Q: What does r²SCAN+D3(BJ) give for the (010) facet of In2AlP3 (#9) (10.5 Å thin film)?
A: The conduction band minimum below the vacuum level is 3.68 eV.

Task: estimate the HSEsol result for a (100)-oriented film of MgSiO3 (slab thickness of about 12 Å, indexed in the ordered cell, O atoms nearest the surface replaced with S).
Answer: conduction band minimum below the vacuum level 2.98 eV

Q: What does HSE06@PBE give for the (001) facet of diamond cubic Si (10.9-Å-thick slab passivated with hydrogen)?
A: The conduction band minimum below the vacuum level is 3.54 eV.

Q: What does PBE0@PBE give for the (100) surface of SiGeO4 (Cmmm) (9.2 Å film)?
A: The conduction band minimum below the vacuum level is 4.76 eV.

Task: estimate the HSE06@PBE result for a two-dimensional structure of Bi2S3 (#166) (3 layers thick).
Answer: conduction band minimum below the vacuum level 5.14 eV

Task: estimate the HSE06@PBE result for a two-dimensional structure of Sn2SSe (#38) (1L) (remark: doubtful).
Answer: conduction band minimum below the vacuum level 3.01 eV

Task: estimate the PBE0 result for a neutral Mo-on-W antisite in a sheet of WMoS4 (36-atom cell).
Answer: conduction band minimum below the vacuum level 3.78 eV

Q: What does DFT-LDA give for the (11-20) surface of AlGa2As3 (P3m1) (6.0 Å film)?
A: The conduction band minimum below the vacuum level is 4.92 eV.